Computed values

- PdSi₃P₂ (space group P1): r²SCAN + SOC (remark: The undoped crystal's own electrons and holes change the coefficient by 10 μV/K or more up to 10¹⁸ per cm³ at 300 K, up to 10¹⁹ at 600 K and up to 10²⁰ at 900 K, and the second set's often at heavier doping and lower temperature too. Those values, of which some even have their sign reversed, hang on the gap, and on giving electrons and holes the same relaxation time. r2SCAN usually makes a gap too narrow. HSE06 gives these bands a gap of 0.35 eV) thermoelectric power of the undoped crystal along its lowest-resistivity direction at 300 K -56 uV/K, thermoelectric power of the undoped crystal along its lowest-resistivity direction at 600 K -101 uV/K, thermoelectric power of the undoped crystal along its lowest-resistivity direction at 900 K -116 uV/K, undoped Seebeck coefficient along the second-best conducting direction at 300 K -28 uV/K, undoped Seebeck coefficient along the second-best conducting direction at 600 K 62 uV/K, undoped Seebeck coefficient along the second-best conducting direction at 900 K 83 uV/K
- CaCu₂F₈ (space group I422): r²SCAN + SOC (remark: The undoped crystal's own electrons and holes change the coefficient by 10 μV/K or more up to 10¹⁸ per cm³ at 900 K, and the second set's often at heavier doping and lower temperature too. Those values hang on the gap, and on giving electrons and holes the same relaxation time. r2SCAN usually makes a gap too narrow. HSE06 gives these bands a gap of 3.84 eV; The holes are so heavy that they may hop rather than move in bands, which the calculation assumes) Sa (undoped, 900 K) 47 uV/K, intrinsic Seebeck coefficient along the c axis at 900 K -979 uV/K
- Ag₃AsS₄ (space group Pmn2₁): HSE06 + SOC Sa (undoped, 900 K) -454 uV/K, undoped thermopower at 900 K with ∇T along b -714 uV/K, intrinsic Seebeck coefficient along the c axis at 900 K -744 uV/K
- 3R-CaGe2 (space group R-3m): r²SCAN + SOC (remark: The undoped crystal's own electrons and holes change the coefficient by 10 μV/K or more up to 10²⁰ per cm³ at 300 K, up to 10²⁰ at 600 K and up to 10²⁰ at 900 K, and the second set's often at heavier doping and lower temperature too. Those values, of which some even have their sign reversed, hang on the overlap, and on giving electrons and holes the same relaxation time. r2SCAN can close a real gap) Sa (undoped, 300 K) -33 uV/K, Sa (undoped, 600 K) -58 uV/K, Sa (undoped, 900 K) -77 uV/K, intrinsic Seebeck coefficient along the c axis at 300 K -16 uV/K, intrinsic Seebeck coefficient along the c axis at 600 K -24 uV/K, intrinsic Seebeck coefficient along the c axis at 900 K -24 uV/K
- Mg₄GeSi (space group P4/mmm): r²SCAN + SOC (remark: The undoped crystal's own electrons and holes change the coefficient by 10 μV/K or more up to 10¹⁹ per cm³ at 600 K and up to 10²⁰ at 900 K, and the second set's often at heavier doping and lower temperature too. Those values hang on the gap, and on giving electrons and holes the same relaxation time. r2SCAN usually makes a gap too narrow. HSE06 gives these bands a gap of 0.39 eV) intrinsic Seebeck coefficient at 300 K -70 uV/K, intrinsic Seebeck coefficient at 600 K -4 uV/K, intrinsic Seebeck coefficient at 900 K 4 uV/K
- BaZnGe (space group P6₃/mmc): r²SCAN + SOC (remark: The undoped crystal's own electrons and holes change the coefficient by 10 μV/K or more up to 10²¹ per cm³ at 300 K, up to 10²¹ at 600 K and up to 10²¹ at 900 K, and the second set's often at heavier doping and lower temperature too. Those values, of which some even have their sign reversed, hang on the overlap, and on giving electrons and holes the same relaxation time. r2SCAN can close a real gap. HSE06 gives these bands no gap) Sa (undoped, 300 K) 2 uV/K, Sa (undoped, 600 K) 4 uV/K, Sa (undoped, 900 K) 9 uV/K, intrinsic Seebeck coefficient along the c axis at 300 K -32 uV/K, intrinsic Seebeck coefficient along the c axis at 600 K -59 uV/K, intrinsic Seebeck coefficient along the c axis at 900 K -78 uV/K
- CaZnAs (space group C2/m): HSE06 + SOC intrinsic Seebeck coefficient at 600 K -64 uV/K, intrinsic Seebeck coefficient at 900 K -17 uV/K
- Ga8BiAs7 (space group F-43m): r²SCAN + SOC (remark: The undoped crystal's own electrons and holes change the coefficient by 10 μV/K or more up to 10¹⁹ per cm³ at 300 K, up to 10¹⁹ at 600 K and up to 10²⁰ at 900 K, and the second set's often at heavier doping and lower temperature too. Those values, of which some even have their sign reversed, hang on the gap, and on giving electrons and holes the same relaxation time. r2SCAN can close a real gap) intrinsic Seebeck coefficient at 300 K -63 uV/K, intrinsic Seebeck coefficient at 600 K -60 uV/K, intrinsic Seebeck coefficient at 900 K -60 uV/K
- HoCuGe (space group P6₃/mmc): hybrid DFT (HSE06) Sa (undoped, 300 K) -14 uV/K, Sa (undoped, 600 K) -26 uV/K, Sa (undoped, 900 K) -33 uV/K, intrinsic Seebeck coefficient along the c axis at 300 K 1 uV/K, intrinsic Seebeck coefficient along the c axis at 600 K -3 uV/K, intrinsic Seebeck coefficient along the c axis at 900 K -16 uV/K
- In₂Te₂S (space group I4₁md): HSE06 + SOC Sa (undoped, 900 K) 348 uV/K, intrinsic Seebeck coefficient along the c axis at 900 K -892 uV/K
- Ba₂P₇Br (space group P2₁/m): r²SCAN + SOC intrinsic Seebeck coefficient at 900 K 121 uV/K
- La₅Pb₃P (space group P6₃/mcm): r²SCAN + SOC (remark: The undoped crystal's own electrons and holes change the coefficient by 10 μV/K or more up to 10²⁰ per cm³ at 300 K, up to 10²¹ at 600 K and up to 10²¹ at 900 K, and the second set's often at heavier doping and lower temperature too. Those values, of which some even have their sign reversed, hang on the gap, and on giving electrons and holes the same relaxation time. r2SCAN can close a real gap. HSE06 gives these bands no gap) intrinsic Seebeck coefficient at 300 K -43 uV/K, intrinsic Seebeck coefficient at 600 K -31 uV/K, intrinsic Seebeck coefficient at 900 K -37 uV/K